First-principles data

crystal & symmetry & system & measured & functional & remark & ΔH$_f$ [eV per atom] \\
\hline
Ge1 S2 Sn1 & Pmn2$_1$, #31 & - & - & DFT-LDA & - & -0.44 \\
Cd2 Mg1 S1 Te2 & Imm2, #44 & - & - & PET-OMat-S (machine-learned potential) & - & -0.69 \\
Mg1 O6 Sn2 Zn1 & R3, #146 & - & - & DFT (PBE) & - & -1.77 \\
zirconium nitride (ZrN) & P6$_3$/mmc, #194 & started as NiAs type & ZrN (Fm-3m): formation enthalpy = -365.5 kJ/mol (298 K) & DFT (PBE) & doubtful: it includes the strain energy of another functional's geometry & -1.40 \\
Ba1 Br2 F2 Sr1 & R$\bar{3}$m, #166 & - & - & PET-MAD-S 1.6 (machine-learned potential) & - & -3.18 \\
Si11 Sn5 & Pm, #6 & - & - & MS2 & doubtful: it includes the strain energy of another functional's geometry & 0.19 \\
SnHfSiO6 & P2 & - & - & DFT (PBE) & - & -2.46 \\
Al3 N6 Nb1 Zr2 & P3m1, #156 & - & - & DFT (PBE) & - & -1.19 \\
Ge2 O5 Sb2 & P$\bar{3}$m1, #164 & - & - & DFT-LDA & doubtful: it includes the strain energy of another functional's geometry & -0.99 \\
Al1 Mo6 Si1 & Pm$\bar{3}$, #200 & - & - & DFT-LDA & - & -0.32 \\
Bi1 Fe2 In1 O6 & R3, #146 & - & - & revTPSS & doubtful: it includes the strain energy of another functional's geometry & -1.30 \\
Ga2 N4 Sc1 Y1 & R3m, #160 & - & - & PET-MAD-S 1.6 (machine-learned potential) & - & -1.07 \\
Au1 Ni5 Sn2 & Amm2, #38 & - & - & DFT (PBE) & doubtful: it includes the strain energy of another functional's geometry & 0.01 \\
Al1 N7 Sc6 & R$\bar{3}$m, #166 & - & - & PET-OMAD-S (machine-learned potential) & - & -1.97 \\
Cl1 F2 Rb1 & R$\bar{3}$m, #166 & - & - & DFT (PBEsol) & - & -1.73 \\
C1 Hf1 Mo2 N2 & I4/mmm, #139 & - & - & SCAN & doubtful: it includes the strain energy of another functional's geometry & -0.53 \\
Li4TaIr3O8 & R-3m & - & - & DFT (PBEsol) & - & -1.28 \\
Ge2 S1 Se1 & P4/mmm, #123 & - & - & DFT (PBE) & doubtful: it includes the strain energy of another functional's geometry & -0.18 \\
ScAlN2 & C2/m & - & - & DFT (PBEsol) & doubtful: it includes the strain energy of another functional's geometry & -1.66 \\
CaTlInN2 & Cm & - & - & DFT (PBE) & doubtful: it includes the strain energy of another functional's geometry & -0.10 \\
Mn21Al2B6 & Fm-3m & - & - & DFT (PBE) & - & -0.21 \\
Ni1 P1 Pd1 & P$\bar{6}$2m, #189 & - & - & DFT (PBE) & - & -0.45 \\
S2 Te1 Zn3 & P3m1, #156 & - & - & DFT (PBEsol) & - & -0.61 \\
Ge1 S4 Sb2 & R3m, #160 & - & - & r2SCAN meta-GGA & doubtful: it includes the strain energy of another functional's geometry & -0.19 \\